First-principles data

triclinic potassium tetraborate (space group #2) by PBE0 => formation enthalpy -2.49 eV atom⁻¹ [lab value: K2B4O7 (phase not stated): formation enthalpy -796.9 kcal/mol, or -2.658 eV/atom (polycrystal, 298 K, solution calorimetry)]
YVO4 (space group I41/amd) by B3LYP => formation enthalpy -3.36 eV atom⁻¹
titanium aluminum carbide 312 MAX phase by revPBE+D3 => formation enthalpy -0.81 eV atom⁻¹
cubic europium(II) fluoride by HSE06 hybrid DFT => formation enthalpy -3.97 eV atom⁻¹ [lab value: formation enthalpy -4.104 eV/atom]
cubic magnesium sulfide (space group #216) by MS2 => formation enthalpy -1.58 eV atom⁻¹ [lab value: MgS (Fm-3m): formation enthalpy -346 kJ/mol (298.15 K)]
tetragonal CeCu2Si2 (space group #139) by vdW-DF3-opt2 => formation enthalpy -0.57 eV atom⁻¹
α-bismuth tantalate by r²SCAN+D3 => formation enthalpy -2.45 eV atom⁻¹
rutile titanium dioxide (space group #136) by HSE06+D3 => formation enthalpy -3.19 eV atom⁻¹ [lab value: formation enthalpy -3.15 eV/atom (rutile, 298 K)]
orthorhombic chromium(II) chloride (space group #58) by RPBE (remark: it relaxed far from the starting structure) => formation enthalpy -1.02 eV atom⁻¹ [lab value: formation enthalpy -94.56 kcal/mol, or -1.367 eV/atom (298 K)]
YB4 (space group P4/mbm) by LAK => formation enthalpy -0.61 eV atom⁻¹ [lab value: formation enthalpy -261.7 kJ/mol (UB4 type, 298 K, reaction calorimetry with Pt)]
GdNi (space group Cmcm), on the r2SCAN structure by RPA => formation enthalpy -0.37 eV atom⁻¹ [lab value: formation enthalpy -60 kJ/mol (298 K, high temperature calorimetry)]
cubic Laves phase yttrium dialuminide by DFT (PBE) => formation enthalpy -0.54 eV atom⁻¹ [lab value: formation enthalpy -0.523 eV/atom (298 K)]